compound & case & functional & remark & O 1s core ionization energy (relative to the vacuum level of the surface with no adsorbate, calibrated using one experimental peak) [eV] & E$_{B}$(O 1s) − E$_{B}$(substrate O 1s) [eV] \\
\hline
hydroxylated α-quartz SiO$_{2}$(0001) (9.7 geminal OH/nm²) & surface O atom (bonded to H and Si, and to B of the adsorbate; donating an H bond to O; level with the adsorbate-free surface's top heavy atom) beside intact adsorbed BCl3, surface coverage 0.70 nm⁻² & PBEsol ΔSCF on r2SCAN+rVV10 geometries & its lab check passed, but had no case like this & 539.67 & 1.69 \\